silicon (100) surface, 2×1 dimer reconstruction, with one hydrogen atom on each dimer atom, reaction Mo(NtBu)2(NMe2)2 → MoC12H30N4(H)* (in which the surface's Si-H bond parts, with what it took from the surface in brackets; Mo(NtBu)2(NMe2)2 = bis(tert-butylimido)bis(dimethylamido)molybdenum), cell footprint 2.36 nm² / ωB97M-V//r2SCAN+rVV10 (remark: r2SCAN+rVV10 missed its lab check on barriers; from a constrained structure, not a true saddle) / ETS − EIS, with the adsorbed state as initial state (IS): 0.43 eV / transition-state energy relative to the separated reactants: -0.40 eV
clean Pt(111) surface, reaction C4H7O* → C4H6O + H* at a full inhibitor layer of butanal (bound by butanal → C4H7O* + ½ H2; 5.4 per nm²), cell footprint 1.67 nm² / RPBE//r2SCAN+rVV10 (remark: r2SCAN+rVV10 missed its lab check on layers' densities and losses; other bonds change too; the reference surface relaxed to a lower form) / energy of reaction to the separated products: 0.22 eV / desorption energy of the gaseous by-product: -0.67 eV
TiN(111) with a full monolayer of O at the next-layer N lattice sites and 1/3 ML H bonded to O, reaction O-H* + Ru(C6H6)(chd) → O-Ru(chd)(C6H6·H)* (Ru(C6H6)(chd) = (benzene)(1,3-cyclohexadiene)ruthenium), A = 0.93 nm², P = 10 Pa / transition-state theory on rev-vdW-DF2//r2SCAN+rVV10 (remark: this method missed its lab check on sticking probabilities; the product can fall back, so it assumes a further step that takes 1 s; with estimated vibrations) / log10 of the net turnover frequency in s⁻¹ at 150 °C, neglecting competing reactions: -26.2 / log10 of the net turnover frequency in s⁻¹ at 250 °C, neglecting competing reactions: -24.0 / log10 of the net turnover frequency in s⁻¹ at 350 °C, neglecting competing reactions: -22.4 / log10 of the net turnover frequency in s⁻¹ at 450 °C, neglecting competing reactions: -21.3
clean W(110) surface, tris(tert-butoxy)(hydroxy)silane adsorbed on a full inhibitor layer of aniline (bound by aniline → C6H6N* + ½ H2; 2.7 per nm²), less one molecule per cell,, A = 1.48 nm², P = 10 Pa / transition-state theory on optB88-vdW//r2SCAN+rVV10 (remark: not checked against measurements; with estimated vibrations) / log10 of the equilibrium fractional coverage by the intact molecule at 250 °C, ignoring reactions: -0.4